According to r2SCAN, ordered YNiGe0.5Si0.5 (space group No. 187) has a log moment slope with log volume of -6.84 and a hydrostatic bulk modulus of 99.5 GPa. According to r2SCAN, FeCoAl2 (space group No. 123) has a log moment slope with log volume of 3.90 and a hydrostatic bulk modulus of 130 GPa.